Compound; Case; Functional; dTS(C–H) of the bond cleaved in the reaction [angstrom]; Lower bound on the imaginary frequency of the transition state [cm-1]
W(110), with half a layer of O in threefold hollows (2×1); "reaction Hf(NMe2)4 → C8H23HfN4* + H* (by C-H scission, on the surface's metal atoms; Hf(NMe2)4 = tetrakis(dimethylamido)hafnium), 1.13 nm² cell"; r2SCAN+rVV10; 1.38; 363